{"formula": "Al5P2As3", "sg": "#8", "case": "at 6 gigapascals", "xc": "optB88-vdW", "computed band gap [eV]": 1.43}